Computed values

GaF3(01-12) at its fivefold site, ligand transfer F* + HI → I* + HF, which hands I to a top Ga atom (originally bonded to 5 F), 2.01 nm² cell | r2SCAN+rVV10 (remark: this method missed its lab check on barriers; a barrierless path may exist; a lower path may exist; the saddle may be that of another motion) | activation barrier relative to the adsorbed state: 0.84 eV | energy of the TS referenced to the separated reactants: -0.15 eV | activation energy of the reverse reaction, measured from the adsorbed products: 0.07 eV
CuAl2 (#140), random distribution of Mg on the Al sublattice, 9% of Al sites, equivalent to 6.2 per 100 total lattice sites, no thermal vibrations, isotropic average | PBEsol + Kubo-Greenwood | residual electrical resistivity: 11.2 micro-ohm cm | ρ_res/c (c = defect concentration): 1.8 μΩ cm per % of sites
anatase TiO2, H at an interstitial site neighboring an Al-on-Ti substitution, charge +1, spin 1/2, about Cs symmetry, nucleus: Ti with 6 O at 1.87 to 2.35 Å, 2.35 Å from the atom with the most spin | r2SCAN on HSE06 geometries (remark: a lower, rearranged state exists; in a test radical the isotropic part was over 25% off the all-electron value) | isotropic HFCC of titanium-47: 1.87 MHz | dipolar hyperfine constant T for ⁴⁷Ti (A∥ = a_iso + 2T): -0.06 MHz
Sb-for-Pd substitution in amorphous Pd80Si20, averaged over the different sites | PBEsol on r2SCAN geometries (remark: the same calculation in r2SCAN missed its lab check; a learned potential made the glass; some hops differ from the host atom's; sites were chosen for an easy hop of the host's atom) | excess activation energy of vacancy-mediated hopping over Pd's own (hop barrier difference less vacancy binding): -0.23 eV
C3≡Si• dangling bond near the Al2O3/4H-SiC(0001) interface, 0.8 Å into the 4H-SiC from interface 1, the Si face, (0001), of 4H-SiC against Al2O3, total charge 0, reaction: Si• + NH3 → Si-NH2 + H | r2SCAN+rVV10 (remark: one path at one site in one model; an end point may not be fully relaxed; not checked against measurements) | EFS − E(DB⁰) − E(NH3, gas): -0.70 eV
gas-phase insertion Pt(CH3)3Cp + SiHCl → Pt(SiHClCH3)(CH3)2Cp | ωB97X-D3(BJ) | R_Pt–C (reacting bond in reactant 1): 2.05 Å | Pt-C Mayer BO (reacting bond, reactant 1): 0.94 | Hirshfeld atomic charge on platinum in reactant 1: 0.49 e
reaction Si3H8* → SiH3SiH2* + SiH3* on Si-terminated IrSi(011) (axes b < a < c) precovered with 2.5 CH2CHCH2 per nm², slab cell with a surface area of 1.57 nm² | harmonic transition-state theory on rev-vdW-DF2 (remark: this method missed its lab check on clean surfaces' barriers; the layer rearranges into a higher form than its reference, and a lower one may exist; the path may rise further; only an estimate, as no saddle converged; further bonds break past the saddle) | lg(k_rev/s⁻¹) at 300 °C, site-normalised, unit coverages: -18.4 | log10(sr) at 300 °C, with sr the reactive sticking coefficient without blocking by the layer: -8.1
Si vacancy near the SiO2/4H-SiC(1-100) interface, 3.8 Å inside the 4H-SiC as measured from interface 2, site with 4 bonds to C | HISS (remark: one site in one model; shallow levels aren't counted; the defect moves or rebonds away from this site) | favoured charge state with the Fermi energy at the 4H-SiC VBM: 2 e | q(EF = EC), 4H-SiC: -3 e
Si0.5Ge0.5(001)/SiO2 interface with Si0.5Ge0.5 pseudomorphically strained to Si, Si dangling bond (backed by two Si and one Ge, a centre of the Pb family) near the interface, 0.9 Å into the Si0.5Ge0.5 from interface 1, total charge 0, reaction: Si• + HCl → Si-Cl + H | r2SCAN+rVV10 (remark: one path at one site in one model; a route with other bond changes is lower; the released atom ends up bonded, not free; not checked against measurements) | forward reaction barrier: 0.62 eV
TiN(001)/a-SiO2/TiN(001) stack with 1.7 extra O atoms per nm², Si atom (bonded to 2 O at 1.63 to 1.70 Å and 2 N at 1.64 to 1.76 Å; bonded to the added N; 2.1 Å into the amorphous SiO2 from the electrode's outer plane) at N on O's site (1.9 Å into the amorphous SiO2 from the electrode's outer plane) in a stack | r2SCAN (remark: one small model of the interface) | ground-state net Bader charge on the silicon atom: 3.25 e | screening charge (electrons gained) on the core-hole atom in bands within roughly 1 eV of EF: 0.05
amorphous In2O3, In atom (bonded to 6 O; 3.37 Å from the defect) at an O vacancy (charge +2; the missing O was bonded to 3 In; nearest metals In at 2.0 Å, In at 2.1 Å, In at 2.2 Å, In at 3.4 Å and In at 3.6 Å) | r2SCAN (remark: not checked against measurements; a learned potential made the glass; without the cell's charged background, about 0.2 eV higher per unit of positive charge; with the core hole its sign may differ) | ΔEB(In 1s, initial state) with respect to the pristine-film In average: -0.21 eV | In 1s binding energy shift in the initial-state approximation, relative to the same atom without the defect: 0.04 eV
Ti in place of Al at the 180° domain wall on (10-10) in wurtzite AlN, the zigzag inversion boundary IDB*, charge +1, one defect per 185 Å² of wall, wall moving held flat | HSE06 on r2SCAN+rVV10 geometries (remark: not checked against measurements) | clean-wall barrier for an equal wall area: 5.947 eV
the aqueous conversion of [Zn(C6H18N4)(H2O)2]²⁺ (distorted octahedral, singlet, ligand bound by 4 amine N) to [Zn(C6H18N4)(H2O)]²⁺ (trigonal bipyramidal, singlet, ligand bound by 4 amine N), balanced by liquid water; ligand, in any protonation state: triethylenetetramine | r2SCAN-D4/SMD//B3LYP-D4 with no outer waters (remark: not checked against measurements) | ΔG⦵ at 25 °C: -8.3 kJ mol⁻¹
F⁻-induced Si–O bond scission in the SiO2 model cluster Si(OH)2F-OSi(OH)3 in water, 1 extra explicit H2O, 1 M etchant, associative mechanism | ωB97M-V/SMD//B3LYP-D4 (remark: this method missed its lab check; with so few waters the barrier may be far off) | ΔG‡ at 25 °C (maximum rise in G from the reactants or any prior minimum): 66.8 kJ mol⁻¹ | per-bond log10 TST rate (rate in s⁻¹) for 1 M etchant at T = 25 °C: 1.1 | log10 of the dilute-limit bimolecular TST rate constant per bond in M⁻¹ s⁻¹ at 25 °C: 9.6
amorphous In-Ga-Zn-O (In:Ga:Zn = 2:1:3), 11 O atoms (those within 4 Å of the defect) at an O vacancy (charge 0; the missing O was bonded to 2 In and 2 Zn; nearest metals Zn at 1.4 Å, In at 1.8 Å, Zn at 1.9 Å, In at 2.5 Å and In at 3.5 Å) | r2SCAN (remark: not checked against measurements; a learned potential made the glass) | mean O 1s ΔBE (initial state, same atoms, defective minus defect-free): -0.08 eV
amorphous In-Ga mixed oxide with a molar In-to-Ga ratio of 2:1, In atom (bonded to 5 O and 1 H; to 5 O without the defect; 1.98 Å from the defect) at interstitial H (charge -1; as H on metal; nearest metals In at 1.8 Å, In at 2.0 Å, Ga at 2.7 Å, In at 3.5 Å and In at 3.6 Å) | r2SCAN (remark: not checked against measurements; a learned potential made the glass; usually not the lowest form at this charge; includes a lasting rearrangement of the glass; without the cell's charged background, about 0.2 eV higher per unit of positive charge; with the core hole its sign may differ) | ΔEB(In 1s, initial state) with respect to the pristine-film In average: 0.28 eV | In 1s binding energy shift in the initial-state approximation, relative to the same atom without the defect: 0.24 eV
amorphous SiO2 surface with 4.1 OH groups per nm², band of the Si-O stretch of OH bonded to Si (mixed with the Si-O stretch of O bonded to Hf and Si; one mode per cell) at the reacting site before the step (O)2Hf(NEtMe)2* + H2O → (O)2Hf(NEtMe)(OH)* + HNEtMe (earlier: Hf(NEtMe)4 binds at O-H and loses NEtMe as HNEtMe, then the grafted group loses NEtMe as HNEtMe to another O-H), 1.5 nm² per periodic cell | PBEsol (remark: such values missed their lab check in r2SCAN+rVV10; one small patch, and a learned potential made the glass) | harmonic frequency: 967 1/cm
bare tetragonal SrTiO3(001), SrO-ended, ordered monolayer of the amine C12H27N (R-NH2 → RNH2*, R = dodecyl) | r2SCAN+rVV10 on rev-vdW-DF2 geometries (remark: not checked against measurements; a small difference, which magnifies errors) | differential reaction energy per molecule from 3.30 to 4.95 molecules/nm² (negative = favorable): -1.8 eV
alpha-Al2O3 (R-3c), interstitial Cu, charge +2, 1 unpaired electron, no free-carrier scattering, 1e20 defects/cm³, averaged over directions | HSE06 (partly with r2SCAN force constants) + T-matrix and Boltzmann transport (remark: the same calculation in r2SCAN missed its lab check on dopants that give free carriers; the defect's scattering is probably a little low; leaves out scattering by the defect's spin or reorientation) | relative reduction in κph (300 K): 29 % | defect-induced thermal resistivity at 300 K: 11 m K/kW
the gas-phase protolysis SiF4 + CH3C(O)OH → SiF3OC(CH3)(O) + HF | ωB97X-D3(BJ) | newly formed Si–O bond distance in product 1: 1.64 Å | MBO of the newly formed Si–O bond in product 1: 1.20 | Hirshfeld stockholder charge on the first product's silicon atom: 0.65 e | H-F distance (new bond, second product): 0.93 Å | Mayer's bond order for the new hydrogen-fluorine bond in the second-listed product: 0.97
GaN(10-10) with one NH2 on each surface Ga atom and one H on each surface N atom, Mo atom (bonded to 2 O and 2 Cl, and to 2 N of the surface) of intact adsorbed MoO2Cl2, 1.01 nm⁻² coverage | PBEsol ΔSCF on r2SCAN+rVV10 geometries (remark: not checked against measurements; less sure, as electrons probably drifted into a level that the hole pulls down; less sure for a transition metal in a compound) | Mo 3d5/2 XPS chemical shift vs. Mo bonded to 2 O and 2 Cl in MoO2Cl2 vapor: -3.47 eV
clean Co(0001), surface Co atom (bonded to 9 Co, and to Cl of the adsorbate; level with the adsorbate-free surface's top heavy atom; one of 6 alike) beside reacted SOCl2 (split into S (on Co), O (on Co) and 2 × Cl (on Co)), 1.19 nm⁻² coverage | r2SCAN ΔSCF on r2SCAN+rVV10 geometries (remark: other products may be lower; about the mean of a spin-split line) | Co 2p3/2 binding energy shift relative to the substrate peak: -0.16 eV | initial-state contribution to the substrate-referenced cobalt 2p3/2 binding-energy shift: -0.16 eV | final-state (screening) contribution to the Co 2p3/2 binding energy shift from the substrate line: 0.00 eV
Al3Zr (#139), freestanding 0.83 nm thick membrane with (101) surface orientation, made, D0₂₃ structure, symmetric Al-terminated slab of 17 layers, cut 0.49 Å above the next Al atomic plane | RPBE on rescaled r2SCAN geometries | g(EF), electronic density of states per atom at the Fermi level: 0.647 states/(eV atom)
zircon-type HfSiO4, Er-on-Si substitution | G₀W₀@r2SCAN + r2SCAN relaxation energies (remark: the carriers may be the host's own; a charge may not be stable; the host's gap may be too narrow; the carriers probably lie mostly on the host's atoms; not converged with the cell's size; not checked against measurements; 4f levels left out) | (3+/2+) charge transition level above the VBM: 0.81 eV